First-principles data

rev-vdW-DF2 run on the reaction Mo((CH3)3CN)2(N(CH3)2)2* → Mo((CH3)3CN)(N(CH3)2)2* + (CH3)3CN* on Mo(321) precovered with 1.8 (CH3)3CN per nm², 1.67 nm² cell (remark: this method missed its lab check on clean surfaces' barriers; the clean surface's value is doubtful) finished: change in apparent activation energy relative to the clean surface, both measured from the gas phase = 1.43 eV